Calculated properties

| Crystal | Symmetry | System | Functional | Surface formation energy [J/m^2] |
|---|---|---|---|---|
| YAP (AlYO3) | - | (121) facet | r2SCAN meta-GGA | 1.7 |
| trigonal Mo6VMg3Li2N12 | P-31m | (11-23) facet | r2SCAN meta-GGA | 2.5 |